Simulation summary

DFT (r2SCAN) gives Ba<sub>2</sub>ZnPAs (P2<sub>1</sub>/m, No. 11) an electron band mass of 0.32 m_0.

PET-MAD-S 1.6 (machine-learned potential) predicts that Cu substituting for Rh (next to 1 P) in Rh2Ni2AsP (P4mm) (1 in 8) has a substitution energy of 1.15 eV.